Simulation summary

crystal  space group  method  average S-site bond length (2 nearest neighbors) [angstrom]
diphosphorus trisulfide  No. 14  PBE+D3(BJ)  2.152
SiGeS$_4$  No. 4  DFT (PBE)  2.209